Simulation summary

interstitial H in amorphous In-Ga-Zn oxide (In:Ga:Zn = 1:3:6) was studied in DD-PBE0 (remark: a learned potential made the glass; leaves out levels buried in the valence band), where its inter-site standard deviation of the occupied Kohn-Sham eigenvalue of H, charge -1 equals 0.19 eV.
Within DFT-r2SCAN, Nb at the Σ13 (431) symmetric tilt grain boundary about [-111] in bcc Mo (1 solute atom per 1.01 nm²) (remark: not checked against measurements) is found to have a free-surface segregation energy, ΔE_seg^FS, relative to substitutional solute in bulk Mo, for the lowest-energy site on either fracture surface (negative = segregation favored) of -0.18 eV.
Within ωB97X-D3(BJ), gaseous BHMeCl⁺ (doublet, cation of: chloro(methyl)borane) is found to have a sum of Hirshfeld atomic spin populations over the methyl ligand of 0.43 and a Hirshfeld spin population on the Cl atom of 0.18.
Within transition-state theory on r²SCAN+rVV10, the reaction OH* + CF3COOH → O2CCF3* + H2O on methylated amorphous SiO2 (a model of SiOCH), with 2.8 Si-CH3 and 1.4 OH per nm² (1.45 nm² cell, gas at 10 Pa) (remark: this method missed its lab check on sticking probabilities; one patch of a glass that a learned potential made; the slab may have a lower form) is found to have a base-10 logarithm of the per-site net rate in s⁻¹ at 150 °C, assuming no competing reactions of -4.3, a base-10 logarithm of the per-site net rate in s⁻¹ at 250 °C, assuming no competing reactions of -3.8, a base-10 logarithm of the per-site net rate in s⁻¹ at 350 °C, assuming no competing reactions of -3.3 and a base-10 logarithm of the per-site net rate in s⁻¹ at 450 °C, assuming no competing reactions of -3.0.
Within DFT-HSE06, a N_O center in β-Ga2O3 (space group No. 12) (charge 0, spin 1/2, on the O site with 3 Ga at a mean 1.87 Å, about Cs symmetry, nucleus: O with 3 Ga at 1.84 to 1.95 Å, 2.95 Å from the atom with the most spin) is found to have a p-orbital spin population in the atom's PAW sphere of 0.019 electrons.
Within harmonic transition-state theory on optB88-vdW//rev-vdW-DF2, *CH2C(O)CHCHCHCH → *CHCHCHCHC(CH)O + *H over Ir(211) (remark: the same calculation in rev-vdW-DF2 missed its lab check on barriers) is found to have a log10(k_1/s⁻¹), forward step, T = 200 °C of 6.5, a log10(k_1/s⁻¹), forward step, T = 300 °C of 7.7, a log10(k_1/s⁻¹), forward step, T = 400 °C of 8.6 and a log10 of the reverse rate constant in s⁻¹ at 300 °C, per site at unit coverages of 5.2.
A nearest-neighbor P_Si–V_O pair in zircon-type HfSiO4 (most stable geometry for each charge state) was studied in DFT-r2SCAN (remark: not checked against measurements), where its relaxation volume in charge state -3 with the Fermi level at the valence band maximum equals 9.0 Å3, its defect relaxation volume in charge state -3 at E_F = E_CBM equals -3.0 Å3, its slope of defect formation energy vs. (001) biaxial tensile strain, charge state -3, Fermi level at VBM equals -198 meV/%, its strain sensitivity of the defect formation energy under [100] uniaxial tensile stress, signed minimum over orientations (q = -3, Fermi level at VBM) equals -123 meV/% and its upper limit over orientations of the formation energy vs. tensile strain slope, uniaxial stress along [100], charge -3, Fermi energy at the valence band edge equals -65 meV/%.
Within r²SCAN ΔSCF on r²SCAN+rVV10 geometries, a Si atom (bonded to 4 O) of intact adsorbed Si(OEt)4 on clean Ru(0001) surface (adsorption density 0.99 nm⁻²) (remark: its lab check passed, but had no case like this; the hole is probably overscreened in this small cell) is found to have a Si 2p3/2 binding energy (referenced to the Fermi level, calibrated to one measured line) of 103.53 eV.
The reaction Al(NMe2)2* + F* + HNMe2(g) → Al(NMe2)3* + HF(g) at a top Al atom (originally bonded to 3 F and 3 O) on fluorinated α-Al2O3 (0001) surface with an F coverage of 10.2 nm⁻² (surface: rebuilt, cell area: 1.37 nm²) was studied in RPBE//r²SCAN+rVV10 (remark: not checked against measurements; a state may be metastable; the starting site has a lower form; the surface has many rebuilt forms, and lower ones may exist), where its reaction energy for uptake of the ligand equals 2.03 eV.
the reaction Al(N(CH3)2)2Br* → Al(N(CH3)2)Br* + N(CH3)2* on Al-terminated γ-TiAl(110) was studied in rev-vdW-DF2 (remark: this method puts whole depositions too far uphill), where its reaction energy for separately adsorbed reactants and products equals 0.09 eV.
an Ge atom dissolved interstitially in amorphous Si3N4 (defect charge 0, energetically preferred site of each cell, arithmetic mean over cells) was studied in DFT-r2SCAN (remark: not checked against measurements; a learned potential made the glass; the guest binds to a flaw of the glass in some cells), where its incorporation energy with respect to bulk Ge equals 2.05 eV and its solution energy relative to a free germanium atom equals -1.82 eV.
Within r²SCAN + T-matrix and Boltzmann transport, an O_As center in AlAs (q = -1, O relaxed off-site, no electron–phonon scattering, defect density 1e20 cm⁻³) (remark: this method missed its lab check on dopants that give free carriers; the defect's scattering is probably a little low) is found to have a κ_ph at T = 200 K of 41.6 W/(m K), a κ_ph at T = 400 K of 25.9 W/(m K) and a κ_ph at T = 600 K of 19.5 W/(m K).
a free-standing (001)-cut slab of Pbca TiO2 (brookite) containing 6 layers of metal atoms (ε_∥ = -2% (biaxial), both faces clean, (hkl) in the 9.2 × 5.4 × 5.1 Å setting) was studied in r²SCAN+rVV10 (remark: not checked against measurements), where its average bond length d_avg of surface O coordinated to 2 metal atoms equals 1.84 angstrom, its mean QTAIM charge of surface O with 2 nearest-neighbour cations equals -1.10 e, its average bond length d_avg of surface O coordinated to 3 metal atoms equals 1.98 angstrom and its mean QTAIM charge of surface O with 3 nearest-neighbour cations equals -1.18 e.
A Zn atom (bonded to 4 O at 1.93 to 2.09 Å) in underdense amorphous InGaZnO4 of density 5.24 g/cm³ (sample 5, generated by quenching, no defect introduced) was studied in LAK on r²SCAN geometries (remark: such values missed their lab check; a learned potential made the glass), where its ⁶⁷Zn quadrupole coupling constant (C_Q) equals -23.3 MHz.
Within rev-vdW-DF2, the reaction Sc(CH3NC(CH3)NCH2)Cp2* → ScCp2* + CH3NC(CH3)NCH2* on Al/Sc-terminated Al3Sc(111) (remark: this method missed its lab check; the barrier may be far too high, as the path may not begin at the reactant's lowest pose) is found to have a reaction barrier measured from the adsorbed reactant of 0.44 eV.
A Ga atom (bonded to 4 O; 3.76 Å from the defect) at an O vacancy holding two H (charge 0; as two H on metals; the missing O was bonded to 3 In; nearest metals In at 2.1 Å, In at 2.1 Å, In at 2.1 Å, Ga at 3.2 Å and Zn at 3.7 Å) in amorphous In-Ga-Zn oxide (In:Ga:Zn = 1:2:1) was studied in DFT-r2SCAN (remark: not checked against measurements; a learned potential made the glass; with the core hole its sign may differ), where its initial-state Ga 1s core-level binding energy shift relative to the Ga average in the defect-free film equals -0.32 eV and its defect-induced initial-state shift in the Ga 1s binding energy of the same atom equals 0.14 eV.
Si(nPr)(OMe)3 adsorbed on β-Si3N4(0001) with 6.0 F and 6.0 NH per nm² (associative (non-dissociative) adsorption at 0.67 nm⁻²) was studied in RPBE-D3//r²SCAN+rVV10 (remark: not checked against measurements), where its E_ads (negative for stable adsorption) equals -0.72 eV.
Within ωB97M-V//ωB97X-D3(BJ), the gas-phase ion-pair formation e⁻ + SbH2(SiMe3) → SbH2⁻ + SiMe3⁺ + e⁻ (remark: not checked against measurements) is found to have a thermochemical threshold at 0 K of 7.38 eV.
Decohesion at a (10-10) layer of beryllium atoms substituting for aluminum in AlN (space group No. 186) (wurtzite phase, Be areal density 1.62 nm⁻², i.e. 1 per 4 in-plane primitive cells, no net charge, cleavage between atomic layers separated by 1.79 Å, mixed Al/N termination on each side) was studied in DFT-r2SCAN (remark: not checked against measurements), where its change in rigid work of separation per Be atom relative to the pure crystal equals -0.92 eV, its critical cleavage stress σ_c for rigid separation equals 43.3 GPa and its relative change in maximum cleavage stress compared with the pristine crystal equals -2.8 %.
Within CCSD(T)//ωB97X-D3(BJ), dissociative electron attachment to gas-phase Ge(O)H2 yielding GeH2⁻ + O (remark: not checked against measurements) is found to have a thermochemical threshold at 0 K of 3.57 eV.
tetragonal ZrO2:Ti (P42/nmc, Ti at 6.25% of cations) (on a (111) polar-phase template at +3% epitaxial strain, in its own energetically favored orientation, one Zr30Ti2O64 quasirandom configuration) was studied in r²SCAN+rVV10 (remark: not checked against measurements; the tetragonal cell is distorted, and is tetragonal only on average), where its average high-frequency dielectric constant ε_∞ equals 5.08.
Within r²SCAN-D4//ωB97X-D3(BJ), the gas-phase dissociative ionization e⁻ + BH2(NHMe) → BH2⁺ + NHMe + 2 e⁻ (remark: not checked against measurements) is found to have a thermochemical threshold at 0 K of 14.10 eV.
the gas-phase reaction Ga(OEt)3 → GaH(OEt)2 + MeCHO was studied in r²SCAN-D4//PBE0-D3(BJ) (remark: not checked against measurements), where its ΔH‡ (298 K), one step equals 134.4 kJ mol⁻¹.
Within PBE0-D3(BJ), the gas-phase reaction CrF → Cr + F is found to have a d_reactant(Cr-F), leaving ligand of 1.780 angstrom, a Wiberg-Mayer bond order to the leaving group (total) of 0.65, an inverse compliance constant of the breaking bond of 357 N/m, an atoms-in-molecules (AIM) charge on the leaving ligand in the reactant of -0.74 e and a D_e (frozen fragment geometries) of 465 kJ mol⁻¹.
Within RPBE on rescaled PBEsol geometries, the open [11-2] step on the (111) surface of Al (space group No. 225) (no reconstruction, monolayer-high, from the (243) vicinal surface with 8.5 Å wide terraces) (remark: such dipoles came out smaller than the few measured ones) is found to have a step dipole per period along the edge (positive values lower the work function) of -0.107 D.
Within ωB97X-D3(BJ), gaseous CpH (name: cyclopentadiene) is found to have a minimum C-H bond length of 1.082 angstrom, a maximum C–H bond length of 1.097 angstrom, a minimum C-C bond length of 1.340 angstrom and a maximum carbon-carbon bond distance of 1.502 angstrom.
the sublimation 1/2 Zn2(C6H12NS2)4(s) → ZnC12H24N2S4(g) (C6H12NS2 has SMILES CCN(C(=S)[S-])C(C)C) (molecular crystal, space group P21/c, 2 formula units per primitive cell) was studied in r²SCAN-D4//rev-vdW-DF2 (remark: the same calculation in rev-vdW-DF2 missed its lab check on differences between like compounds), where its static sublimation energy without vibrational contributions equals 148.8 kJ mol⁻¹ and its Δ_subH at 298 K equals 146.1 kJ mol⁻¹.
Within LC-ωPBE-D3(BJ)/SMD//B3LYP-D4, Si–Si bond rupture in aqueous medium with NH2O⁻ as the etching species (silicon represented by the cluster SiH2(SiH3)–SiH3) (3 additional explicit water molecules, 1 M etchant, associative mechanism) (remark: this method missed its lab check) is found to have a free energy of the product complex with respect to the isolated reactants at 25 °C of -48.4 kJ mol⁻¹.
Within r²SCAN+rVV10, Ag_6 on H-terminated Si(100)-(2×1), one H per dimer atom (lowest total energy among the structures sampled, no cluster-surface reaction) (remark: this method missed its lab check; rests on an intact structure that is metastable against reacting with the surface) is found to have a binding energy per atom relative to isolated adatoms (positive = bound) of 0.70 eV, an energy to remove one atom from the cluster as an isolated adatom of 0.80 eV, an E/atom above the bulk metal of 1.28 eV, a per-atom atomisation energy of the adsorbed cluster into gas-phase atoms, leaving the clean slab of 1.89 eV, an energy to split into supported clusters of 4 and 2 atoms of 0.92 eV and an energy to split into supported clusters of 3 and 3 atoms of 1.48 eV.
Within harmonic transition-state theory on optB88-vdW//rev-vdW-DF2, the conversion of cyclo[CH2CH2CHCHCH] to cyclopentadiene and atomic hydrogen (all species adsorbed) on the cobalt/silicon-terminated (110) plane of CoSi2 (remark: the same calculation in rev-vdW-DF2 missed its lab check on barriers; the barrier may be too low, as DFT didn't follow the whole path) is found to have a log10(k_1/s⁻¹), forward step, T = 200 °C of 4.7, a log10(k_1/s⁻¹), forward step, T = 300 °C of 6.1, a log10(k_1/s⁻¹), forward step, T = 400 °C of 7.0 and a log10 of the reverse rate constant in s⁻¹ at 300 °C, per site at unit coverages of 5.8.
one added water molecule (whole or as two hydroxyls) in amorphous In-Ga oxide (In:Ga = 3:1) (at a site beside a void where it rests at charge 0 as two hydroxyls, with O bonded to Ga at 1.97 Å, In at 2.23 Å, In at 2.63 Å, and O bonded to Ga at 1.91 Å, In at 2.28 Å) was studied in HSE06 (relaxed in HSE06) (remark: a learned potential made the glass; not checked against measurements, and a related check on crystals missed; one site in one model), where its dissociation energy ΔE_diss (intact molecule → two hydroxyls) equals -0.86 eV.
Within r²SCAN+rVV10, a shorted capacitor of wurtzite Al0.67Sc0.33N (0001) between Si-ended CoSi2(111) electrodes (8 cation planes thick, ordered alloy with zigzag chains of the rarer cation, fluorite-type CoSi2 strained to fit the film, abrupt single-domain model) (remark: this method missed its lab check; an electrode reconstructed; includes any change in the interface's bonding) is found to have a Φ_n(P away from electrode) − Φ_n(P toward electrode) of -0.17 eV, a change in electron barrier height on polarisation reversal (away from the electrode minus towards it, rescaled to a thick film) of -0.17 eV and an effective screening length λ_eff of -0.007 angstrom.